With r²SCAN, we obtain for BaPbBi4NiTiSi12O36 (P3) a crystallographic density Dx of 4.93 g cm⁻³, an energy relative to competing phases of 33 meV per atom and a cohesive energy (E_coh) of 5.82 eV per atom.

With r²SCAN, we obtain for Mn2B (P-3m1) a crystallographic density Dx of 5.96 g cm⁻³, an energy relative to competing phases of 297 meV per atom, a cohesive energy (E_coh) of 4.22 eV per atom and a DOS at the Fermi level of 0.52 per eV per atom. Experimentally, Mn2B (tetragonal, I4/mcm) has a density of 7.2 g/cm³ (298 K).

Calculations on PbSn3(PO4)4 (P21) with PBEsol yield a crystallographic density Dx of 4.90 g cm⁻³.

With r²SCAN, we obtain for Pt5Al6O12 (P-62m) a crystallographic density Dx of 9.00 g cm⁻³, an energy relative to competing phases of 78 meV per atom, a cohesive energy (E_coh) of 5.87 eV per atom and a DOS at the Fermi level of 0.14 per eV per atom.

Calculations on Ta3WCo8BeGa3 (Pm-3m) with r²SCAN yield a crystallographic density Dx of 11.71 g cm⁻³, an energy relative to competing phases of 53 meV per atom, a cohesive energy (E_coh) of 5.38 eV per atom and a DOS at the Fermi level of 0.19 per eV per atom.

Calculations on Na14Li (P42/mnm) with r²SCAN yield a crystallographic density Dx of 0.99 g cm⁻³, an energy relative to competing phases of 17 meV per atom, a cohesive energy (E_coh) of 1.09 eV per atom and a DOS at the Fermi level of 0.38 per eV per atom.

Calculations on Pd4Be3Si (Im-3m) with r²SCAN yield a crystallographic density Dx of 8.42 g cm⁻³, an energy relative to competing phases of 51 meV per atom, a cohesive energy (E_coh) of 4.57 eV per atom and a DOS at the Fermi level of 0.38 per eV per atom.

Calculations on LaRu2P2 (Immm) with r²SCAN yield a crystallographic density Dx of 7.22 g cm⁻³, an energy relative to competing phases of 19 meV per atom, a cohesive energy (E_coh) of 5.79 eV per atom and a DOS at the Fermi level of 0.48 per eV per atom.

With r2SCAN+D4, we obtain for GaSiTe (R-3m) a crystallographic density Dx of 4.64 g cm⁻³ and an energy relative to competing phases of 28 meV per atom.

Calculations on Cu2SiO3 (Cmc21) with r²SCAN yield a crystallographic density Dx of 4.19 g cm⁻³, an energy relative to competing phases of 135 meV per atom and a cohesive energy (E_coh) of 5.13 eV per atom.

Calculations on Ag2CdSi2P4 (I-4) with r2SCAN+rVV10 yield a crystallographic density Dx of 4.61 g cm⁻³, an energy relative to competing phases of 181 meV per atom and a cohesive energy (E_coh) of 3.50 eV per atom.

Calculations on Hf4InPb2N2 (P63/mmc) with r²SCAN yield a crystallographic density Dx of 12.09 g cm⁻³, a cohesive energy (E_coh) of 5.71 eV per atom and a DOS at the Fermi level of 0.404 per eV per atom.

Calculations on Ga4SeS3 (P63/mmc) with r2SCAN+rVV10 yield a crystallographic density Dx of 4.21 g cm⁻³, an energy relative to competing phases of 4 meV per atom and a cohesive energy (E_coh) of 3.75 eV per atom.

With r²SCAN, we obtain for NaRhRuO4 (Pnma) a crystallographic density Dx of 6.48 g cm⁻³, an energy relative to competing phases of 22 meV per atom and a cohesive energy (E_coh) of 4.72 eV per atom.

Calculations on orthorhombic Na2CrO4 with revTPSS yield a crystallographic density Dx of 2.73 g cm⁻³. Measurements on it find a density of 2.723 g/cm³ (given as specific gravity).

With r²SCAN, we obtain for Ga(NO2)3 (R-3c) a crystallographic density Dx of 2.01 g cm⁻³, an energy relative to competing phases of 200 meV per atom and a cohesive energy (E_coh) of 3.87 eV per atom.

Calculations on PdGeO3 (Pnma) with r²SCAN yield a crystallographic density Dx of 6.47 g cm⁻³, an energy relative to competing phases of 190 meV per atom and a cohesive energy (E_coh) of 4.44 eV per atom.

With r2SCAN+rVV10, we obtain for Ga4AlN5 (I-4m2) a crystallographic density Dx of 5.62 g cm⁻³, an energy relative to competing phases of 11 meV per atom and a cohesive energy (E_coh) of 4.88 eV per atom.

With r²SCAN, we obtain for Ni3Rh2AgGa4Bi (Cmcm) a crystallographic density Dx of 10.10 g cm⁻³, a cohesive energy (E_coh) of 4.11 eV per atom and a DOS at the Fermi level of 0.31 per eV per atom.

With r²SCAN, we obtain for K3InF6 (Pn-3) a crystallographic density Dx of 3.19 g cm⁻³ and a cohesive energy (E_coh) of 4.00 eV per atom.

Calculations on YMgBePN4 (I-4) with r²SCAN yield a crystallographic density Dx of 4.23 g cm⁻³, an energy relative to competing phases of 74 meV per atom and a cohesive energy (E_coh) of 5.29 eV per atom.

Calculations on Cs2Ca4SiAs2 (I4/mmm) with r²SCAN yield a crystallographic density Dx of 3.20 g cm⁻³, an energy relative to competing phases of 20 meV per atom and a cohesive energy (E_coh) of 3.11 eV per atom.

Calculations on MoHgB (Imma) with r²SCAN yield a crystallographic density Dx of 11.78 g cm⁻³, a cohesive energy (E_coh) of 4.16 eV per atom and a DOS at the Fermi level of 0.38 per eV per atom.

With r2SCAN+U, we obtain for Li7Fe11O20 (C2/m) a crystallographic density Dx of 4.43 g cm⁻³ and an energy relative to competing phases of 46 meV per atom.